At the r2SCAN level, MnAl2 in Fd-3m shows a volume of 15 Å³ per atom. According to r2SCAN+U, Mo2O2(PO4)(P2O7) in Cc has a nearest neighbours (P–O) of 1.48 Å and a nearest neighbours (Mo–O) of 1.66 Å. According to r2SCAN, PdCrIrO<sub>6</sub> in #163 has a quadrupole coupling size (O) of 5.75 MHz and a highest NQR line (O) of 1.54 MHz. At the r2SCAN+rVV10 level, Cs<sub>4</sub>Y<sub>3</sub>ScTe<sub>8</sub> in #166 shows a nearest neighbours (Sc–Te) of 3.00 Å, a nearest neighbours (Y–Te) of 3.09 Å and a nearest neighbours (Cs–Te) of 3.74 Å.